According to DFT-r2SCAN, barium lanthanum manganese oxide (Ba3LaMn2O8) (space group Amm2, no. 38) has a compression modulus of 122 GPa.
At the DFT-r2SCAN level, the (101) surface plane of lithium calcium hafnium fluoride (Li2CaHfF8) (space group I-4, no. 82) shows an E_surf of 0.7 J/m2.
At the DFT-r2SCAN level, calcium chromium oxide (CaCrO3) (space group Pnma, no. 62) shows a V/N of 10 Å3/atom.
According to DFT-r2SCAN, yttrium scandium oxide (Y3ScO6) (space group R-3, no. 148) has a V/N of 14 Å3/atom.
At the RPBE level, intermetallic MgPd2Sn2 (010) (space group Pmmn, no. 59) shows a RPBE adsorption energy of O of 0.14 eV, a ΔE_ads(CO) at the RPBE level of -0.69 eV and an O adsorption energy minus CO adsorption energy (RPBE) of 0.82 eV.
At the DFT-r2SCAN level, nickel zinc germanide (Ni2Zn3Ge) (space group Fd-3m, no. 227) shows a V/N of 13 Å3/atom.
At the DFT-r2SCAN level, intermetallic FeIr2 (space group Immm, no. 71) shows a rigidity modulus of 140 GPa and a modulus of elasticity in tension of 359 GPa.
At the RPBE level, the (210) surface plane of nickel rhodium germanide (NiRhGe) (space group Pnma, no. 62) shows a RPBE adsorption energy of O of 0.68 eV, a ΔE_ads(OH) at the RPBE level of 0.08 eV and an O adsorption energy minus OH adsorption energy (RPBE) of 0.59 eV.
According to DFT-r2SCAN, a dilute Ta solute in Hf5BN4 (space group I4/m) has a tantalum heat of solution of 0.79 eV, a solution enthalpy ΔH_sol of Ta at the solid solubility limit of 1.18 eV and a misfit volume of Ta of -3.0 Å3.
According to DFT-HSE06, PdHfF6 (space group R-3) has a calculated VBM–CBM gap of 4.4 eV.
At the DFT-r2SCAN level, GaSiO3 (space group P-31m, no. 162) shows a volumetric mass density of 4.24 g/cc, a formation energy ΔEcp relative to the most competing phases of 59 meV atom⁻¹ and an atomisation energy per atom of 5.67 eV atom⁻¹.
At the r2SCAN+rVV10 level, Sc2BiTe (space group R-3m) shows a net magnetic moment μ of 0.0 μB per atom.
At the r2SCAN+rVV10 level, the (40-3) surface of Nb2PtTe6 (space group C2/m) shows an E_surf of 0.3 J/m2.
According to DFT-r2SCAN, the (10-1) surface plane of tin tantalum niobium oxide (SnTaNbO6) (space group Cm, no. 8) has an E_surf of 0.6 J/m2.
At the DFT-r2SCAN level, intermetallic Fe5Sn (space group P-3m1, no. 164) shows a net magnetic moment μ of 2.2 μB per atom.
At the r2SCAN+U level, mercury nickel aluminum oxide (HgNi7Al16O32) (space group Cm, no. 8) shows a max. atomic moment of 1.68 μ_B and a μ_0M_s of 0.04 T.